First-principles data

According to r²SCAN, triclinic MoVAlO7 (P-1, no. 2) has a bulk modulus of 97 GPa.
According to HSE06, orthorhombic CdMgS2 (Pna2_1, no. 33) has a calculated least direct gap of 3.37 eV.
At the DD-RSH-CAM with spin-orbit coupling level, monoclinic BiBO3 (P2_1/c, no. 14) shows a calculated band gap of 5.01 eV.
According to r²SCAN+rVV10, BeCO3 (I41/acd) has a volume of 10.2 Å³ per atom.
At the r²SCAN level, monoclinic Ir2Rh2Si3As (P2_1/c, no. 14) shows a volume of 14.4 Å³ per atom.
At the HSE06 level, triclinic Nb4Sc4F27 (P-1, no. 2) shows a calculated band gap of 0.63 eV.
According to r²SCAN, the (11-20) face of hexagonal Al3CoSc2 (P6_3/mmc, no. 194) has a surface energy of 1.68 J/m².
At the r²SCAN level, orthorhombic AlCoNb (Pnma, no. 62) shows a volume of 14.1 Å³ per atom.
At the r²SCAN level, tetragonal Al16Pd5Ni2Sc6 (I4/mmm, no. 139) (remark: the magnetic order is undecided) shows a largest atomic moment of 0.25 μB, a magnetisation of 0.07 T, a size of the spin polarisation at Fermi level of 12 % and a lead of parallel spins over the best other order of 0.0 meV per magnetic atom.
At the r²SCAN+rVV10 level, tetragonal BPS4 (I-4, no. 82) shows a magnetic moment of 0.00 μB per atom.
At the r²SCAN level, InRe3N6 (P-62m) shows a volume of 11.9 Å³ per atom.
According to r²SCAN, cubic Be13Zn3O16 (I-43m, no. 217) has a volume of 7.7 Å³ per atom.
At the r²SCAN level, CaAlB3O7 (Cmme) shows a density of 3.45 g/cm³, an energy above competing phases of -5 meV/atom and a cohesive energy of 6.63 eV/atom. In experiments on CaAlB3O7 (Cmme), the density is 3.37 g/cm³ (johachidolite).
According to r²SCAN, the (11-22) face of hexagonal CeB2 (P6/mmm, no. 191) has a surface energy of 1.86 J/m².
According to r²SCAN, hexagonal CuTi3C2 (P6_3/mmc, no. 194) (no spin) has a formation energy of -0.66 eV per atom.
At the r²SCAN level, tetragonal GaMoW2 (P4/nmm, no. 129) shows a volume of 15.5 Å³ per atom.
At the HSE06 level, a neutral O vacancy in KNbTeO6 (Ima2) shows a change of the net moment by a vacancy of 0.00 μB.
At the DD-r²SCANH with spin-orbit coupling level, Be8Sn5Se10Cl16 (P-1) shows an excess of the least direct gap over the band gap by DD-r2SCANH of 0.15 eV.
According to r²SCAN, tetragonal AlCr2 (I4/mmm, no. 139) has a density of 5.43 g/cm³, an energy above competing phases of 15 meV/atom, a cohesive energy of 3.66 eV/atom and a states at Fermi level of 0.10 per eV per atom. Experiment gives it a density of 5.633 g/cm³ (X-ray).
According to HSE06, Mg2CdO3 (P-3m1) (remark: or more) has a least vertical distance from the electrons' band to the next, near its edge, in HSE06 of 3 eV.
At the r²SCAN level, a H_i center in monoclinic Ti3Sc2C4 (C2/m, no. 12) shows a binding energy of one added H atom of 1.45 eV, a volume that one added H atom takes up of -1.1 Å³ and a change of the cell's net moment with one H atom added of -0.80 μB.
According to RPBE, the (11-21) surface of MoMnP (P-62m) has an adsorption energy of N by RPBE of -0.90 eV.
According to r²SCAN+U, triclinic V4SrO10 (P-1, no. 2) has a calculated band gap of 1.21 eV.
According to r²SCAN+rVV10, orthorhombic Ba4Ti2O9 (Pmma, no. 51) has an elongation of the equilibrium shape of 1.04, a flatness of the equilibrium shape of 1.71, a share of the equilibrium shape on its main form of face of 49 %, a mean surface energy of the equilibrium shape of 0.83 J/m² and a formation energy of a 5 nm particle of -3.036 eV per atom.